Simulation summary

Crystal, System, Method, Remark, E_seg vs. substitutional solute in bulk RhAl (E_seg < 0: segregation favored) [eV]
substitutional Ni at the Rh site of the Σ5 (310)[001] symmetric tilt grain boundary in CsCl-type RhAl, "solute swapped for a Rh atom 1.3 Å from the plane of the boundary, one per 0.84 nm² of boundary area", r2SCAN, not checked against measurements, -0.62